Computed values

- ordered PbS$_{0.25}$Se$_{0.25}$Te$_{0.5}$ (No. 156): DFT (r2SCAN) formation energy -0.44 eV/atom
- ordered Ge$_{0.25}$Si$_{0.75}$ (No. 12): DFT (LDA) formation energy 0.01 eV/atom
- MgIrSb (No. 216): hybrid DFT (HSE06) formation energy -0.47 eV/atom
- ZrPt$_2$ (No. 71): r2SCAN+SOC formation energy -1.04 eV/atom